Calculated properties

When the solute Al on the (111) surface of Co (Fm-3m) (unreconstructed, with the B step (close-packed, with a triangular microfacet), on the vicinal (332) surface with terraces 11.3 Å wide, one Al per 7.3 Å of step, with Al in place of a step-edge Co atom) is calculated with r2SCAN+rVV10 on rescaled PBEsol geometries, the magnetic moment of Al is 0.1 μB.